First-principles data

Crystal & Space group & System & Theory & Remark & Result \\
\hline
VTiC & I$\bar{4}$m2 & neutral C-site vacancy (v$_{C}$) (next to 2 Ti and 4 V), 30-atom supercell, referenced to the pure elements & r2SCAN & - & formation energy 2.64 eV \\
Cr$_{6}$TiHfC$_{4}$N$_{4}$ & P$\bar{1}$ & - & HSE06 & - & volume 8.8 Å³ per atom \\
Sc$_{6}$PAs$_{5}$ & C2/m & (0 1 0) face, 17.1 Å thick & HSE06 & doubtful: it includes the strain energy of another functional's geometry & surface energy 1.45 J/m² \\
copper(II) oxide & P4$_{2}$/mmc & - & r2SCAN & - & lattice constant a 2.894 Å; lattice constant c 5.124 Å \\
NiRuMo & P2$_{1}$/m & - & PBEsol & - & lowest optical phonon at the zone centre (negative if imaginary) 152.2 cm⁻¹ \\
BiSnAuPd & P3m1 & (11$\bar{2}$0) face, 6.4 Å thick & r2SCAN & - & work function 4.44 eV \\
Hg$_{2}$CdSe$_{2}$Te & Cmc2$_{1}$ & (1 0 0) face, 13.2 Å thick & PBEsol & - & surface energy 0.16 J/m² \\
β-Al2TiO5 & Cmcm & Sc substituting for Ti, 1 in 6 & PBEsol & - & substitution energy 1.83 eV \\
Pt2NiZn & I4/mmm & (100) surface, 5.8 Å film & HSE06 & doubtful & work function 4.87 eV \\
Mg3La3PdAu2 & P-62m & - & r2SCAN & - & density of states within about 0.2 eV of the Fermi level 0.836 states/eV per atom \\
TaLaGe & P4/nmm & (1 0 0) face, 6.1 Å thick & HSEsol & - & work function 3.46 eV \\
Ni$_{5}$Fe$_{2}$ & C2/c & (1 0 0) face, 10.9 Å thick & LDA & - & work function 4.33 eV \\
AlNi$_{2}$Mo & P4/mmm & - & MACE-MPA-0 (machine-learned potential) & - & elastic constant C44 135.5 GPa; Poisson's ratio (Hill average) 0.314; longitudinal speed of sound in a polycrystal 6.394 km/s; transverse speed of sound in a polycrystal 3.328 km/s; elastic Debye temperature 477.6 K \\
Ti4VCrN6 & C2/m & neutral Cr-on-Ti antisite (site 2 of 2), 24-atom cell & PBEsol & doubtful & density of states within about 0.4 eV of the Fermi level 0.499 states/eV per atom; spin polarisation near the Fermi level -3.73 %; net spin moment of the cell 3.86 μB; largest spin moment on one atom 1.823 μB \\
vanadium dioxide & Cmcm & (1 1 0) face, 4.7 Å thick & HSE06 & doubtful: it includes the strain energy of another functional's geometry & surface energy 0.47 J/m² \\
Sn$_{2}$HfSiO$_{8}$ & Immm & (0 1 0) face, 9.8 Å thick & HSE06 & - & electron affinity 4.87 eV \\
La$_{6}$SbBi$_{5}$ & C2/m & (0 1 0) face, 20.8 Å thick & HSE12s & - & calculated band gap 0.00 eV \\
Fr2Se3 & Cmc21 & - & PBEsol & - & lowest optical phonon at the zone centre (negative if imaginary) 17.45 cm⁻¹ \\
Al$_{10}$Ga$_{2}$SiAs$_{5}$Sb$_{6}$ & Cm & distant dopant pair & HSE06 & doubtful: it includes the strain energy of another functional's geometry & interaction energy of the pair (negative for attraction) 0.035 eV \\
Cd6HgTe7 & R3m & neutral Cd-on-Te antisite (site 2 of 7), 42-atom cell & r2SCAN & doubtful & net spin moment of the cell 0.000 μB \\
Pt$_{5}$YMg$_{4}$ & P4/mmm & - & PBEsol & without LO-TO splitting & highest zone-center phonon 371 cm⁻¹ \\
Nb3Al5 & P4/mmm & Fe substituting for Al (next to 6 Al and 6 Nb), 1 in 20 & r2SCAN & doubtful & net spin moment of the cell 2.238 μB \\
Ba3Hg10In & C2/m & neutral In-on-Hg antisite (11-fold site), 28-atom cell, from the pure elements & HSE06 & doubtful: it includes the strain energy of another functional's geometry & formation energy -0.02 eV \\
ReCsCl$_{6}$ & R$\bar{3}$ & - & r2SCAN & - & density of states within about 0.2 eV of the Fermi level 0.574 states/eV per atom; spin polarisation near the Fermi level 100 %; largest spin moment on one atom 1.410 μB \\